DFT results

dissociation of adsorbed SiH$_{2}$I into adsorbed SiHI and H on Mo/Si-terminated tetragonal MoSi$_{2}$(110)
functional: harmonic transition-state theory on r2SCAN+rVV10//rev-vdW-DF2
remark: the same calculation in rev-vdW-DF2 missed its lab check on barriers
log10 of the forward rate constant in s⁻¹ (200 °C): 10.9
log10 of the forward rate constant in s⁻¹ (300 °C): 11.2
log10 of the forward rate constant in s⁻¹ (400 °C): 11.5
log10 of the backward rate constant in s⁻¹ (300 °C, per site at unit coverages): 12.2

the reaction Al(C2H5)(Cp)* → Al(Cp)* + C2H5* on Al/Sc-terminated Al3Sc(111)
functional: harmonic transition-state theory on rev-vdW-DF2
remark: this method missed its lab check on barriers
log10 of the forward rate constant in s⁻¹ (200 °C): 5.7
log10 of the forward rate constant in s⁻¹ (300 °C): 6.8
log10 of the forward rate constant in s⁻¹ (400 °C): 7.6
log10 of the backward rate constant in s⁻¹ (300 °C, per site at unit coverages): 6.6

the reaction acac* → CH3C(O)CHC(CH2)O* + H* on Ni/Si-terminated NiSi(010) (axes b < a < c), acac: acetylacetonate
functional: harmonic transition-state theory on RPBE//rev-vdW-DF2
log10 of the forward rate constant in s⁻¹ (200 °C): 0.4
log10 of the forward rate constant in s⁻¹ (300 °C): 2.6
log10 of the forward rate constant in s⁻¹ (400 °C): 4.1
log10 of the backward rate constant in s⁻¹ (300 °C, per site at unit coverages): 2.6

reaction Ti(C6H6)* → Ti* + C6H6* on Al-terminated γ-TiAl(110)
functional: harmonic transition-state theory on rev-vdW-DF2
remark: this method missed its lab check on barriers
log10 of the forward rate constant in s⁻¹ (200 °C): -11.6
log10 of the forward rate constant in s⁻¹ (300 °C): -7.1
log10 of the forward rate constant in s⁻¹ (400 °C): -4.0
log10 of the backward rate constant in s⁻¹ (300 °C, per site at unit coverages): 8.8